Al2S3 [R-3c], neutral Al vacancy, 30-atom cell, S-rich by GGA-PBEsol => formation energy 3.27 eV
trigonal TiNi2Al3 [P-3m1, No. 164], neutral Al vacancy defect (Vac_Al) (next to 6 Al and 6 Ni), 24-atom supercell by GGA-PBE => mean outward shift of the defect site's first shell of neighbours -0.014 Å, largest shift of a host atom 0.064 Å
tetragonal Cu4SbAs [P4mm, No. 99], neutral Cu vacancy defect (Vac_Cu) (next to 2 As, 8 Cu and 2 Sb), relative to the pure elements, supercell of 24 atoms by GGA-PBE (remark: doubtful: it includes the strain energy of another functional's geometry) => formation energy -0.23 eV
tetragonal BaPtSi3 [I4mm, No. 107], neutral Si antisite on the Pt site (Si_Pt), 25-atom supercell by GGA-PBEsol => density of states within about 0.4 eV of the Fermi level 0.281 states/eV per atom
monoclinic In3AlP4(010) [Cm, No. 8], 10.3 Å thick film by GGA-PBE => mean distance to the nearest neighbour 2.463 Å, distance between the film's outermost nuclei 8.876 Å, shortest distance between two atoms 2.341 Å
orthorhombic Ta2O5 [Cmmm, No. 65] by HSE06 => calculated band gap 3.55 eV; vs experimental value: Ta2O5 (phase not stated): band gap 4.0 eV (approximate)
RbAgHfTe3 [P21/m], (010) surface, 8.3 Å film by GGA-PBEsol => surface energy 0.33 J/m²
orthorhombic LaYRe4Si2C2 [Amm2, No. 38] by GGA-PBE => density 10.83 g/cm³, mean distance to the nearest neighbour 2.229 Å, lattice constant a 7.334 Å, lattice constant b 4.013 Å, lattice constant c 10.97 Å, mean distance from Y to its 4 nearest neighbours 2.714 Å
trigonal Mo2S3Se [P3m1, No. 156], neutral S antisite on the Mo site (S_Mo) (next to 6 S), 24-atom supercell by revTPSS (remark: doubtful: the moment doesn't fit the electron count, so bands are partly filled on this k-mesh) => net spin moment of the cell 0.919 μB, largest spin moment on one atom 0.163 μB
AlN, neutral N antisite on the Al site (N_Al) in a sheet, 32-atom supercell by GGA-PBE => work function 2.90 eV
orthorhombic GaAlAs2(100) [Pmn2_1, No. 31], 8.0 Å thick film by HSE06@PBE => electron affinity 3.81 eV
tetragonal CoAgAl2(110) [P4/mmm, No. 123], 4.1 Å thick film by GGA-PBE (remark: doubtful) => spin polarisation near the Fermi level -9.29 %
SrAl2Si2 [P-3m1], (11-20) surface, 6.3 Å film by WC => work function 3.81 eV
AlInGa2Zn2O8 [C2/m] by GGA-PBEsol => mean distance from In to its 6 nearest neighbours 2.134 Å, mean distance from Al to its 6 nearest neighbours 1.948 Å
tetragonal CrNbO4(100) [I-4m2, No. 119], 5.8 Å thick film by AM05 (remark: doubtful: it includes the strain energy of another functional's geometry) => surface energy 1.05 J/m²
BaMn2P2 [I4/mmm], (101) surface, 10.8 Å film by GGA-PBEsol => mean distance to the nearest neighbour 2.421 Å, distance between the film's outermost nuclei 9.638 Å, shortest distance between two atoms 2.216 Å
orthorhombic WMoO6 [Pmc2_1, No. 26], isolated sheet, 2-layer by r²SCAN (remark: doubtful) => ionization energy 9.13 eV
orthorhombic Hg2GeO4 [Fddd, No. 70], isolated sheet, 1 layer thick by PBE+D3 => electron affinity 4.38 eV
Co2Ni2HfZrSi4 [C222] by GGA-PBEsol => density 7.770 g/cm³, mean distance to the nearest neighbour 2.360 Å, lattice constant a 5.227 Å, lattice constant b 9.658 Å, lattice constant c 5.227 Å, mean distance from Co to its 4 nearest neighbours 2.236 Å
HfSSe, neutral Hf vacancy (next to 4 S and 2 Se) in a sheet, 27-atom cell, from the pure elements by GGA-PBE (remark: doubtful: it includes the strain energy of another functional's geometry) => formation energy 6.82 eV
orthorhombic Al3P2Sb [Imm2, No. 44] by HSE06@PBE => calculated band gap 1.28 eV
monoclinic Ga2Se3, neutral Se vacancy defect (Vac_Se) (site 3 of 3), 30-atom supercell by GGA-PBE => mean outward shift of the defect site's first shell of neighbours -0.084 Å, largest shift of a host atom 0.735 Å
trigonal PtCuSn2(10-10) [P-3m1, No. 164], 3.5 Å thick film by LDA => mean distance to the nearest neighbour 2.579 Å, distance between the film's outermost nuclei 1.873 Å, shortest distance between two atoms 2.577 Å
HP3-SiS2, neutral S self-interstitial (S_i), 24-atom supercell by r²SCAN => largest shift of a host atom 0.987 Å
B3 AlP(110), 5.8 Å thick film by r²SCAN => electron affinity 5.05 eV
cubic CsRbSnI6 [F-43m, No. 216], neutral Rb antisite on the Cs site (Rb_Cs), relative to the pure elements, supercell of 36 atoms by MACE-MPA-0+D3(BJ) (machine-learned potential) => formation energy 0.26 eV
3R-CuYO2 by GGA-PBEsol => lattice constant a 3.512 Å, lattice constant c 16.91 Å; vs experimental value: a = 3.533, c = 17.136 Å (delafossite)
1H-CaAlSi(11-20), 10.5 Å thick film by r²SCAN (remark: doubtful: it includes the strain energy of another functional's geometry) => surface energy 1.08 J/m²
rhombohedral CdMnSe2 [R3m, No. 160] by MACE-MPA-0+D3(BJ) (machine-learned potential) => lowest optical phonon at the zone centre (negative if imaginary) 29.90 cm⁻¹
monoclinic SiGe(100) [C2/m, No. 12], H-capped slab of thickness 12.8 Å by AM05 (remark: doubtful: it includes the strain energy of another functional's geometry) => surface energy relative to the bulk and H2 molecules 0.155 J/m²
Bi2BrI2Cl3, sheet by HSE06@PBE (remark: doubtful) => electron affinity 3.99 eV
GeSi3O8 [C2/m] by rigid-ion Morse (force field) => volume 8.6 Å³ per atom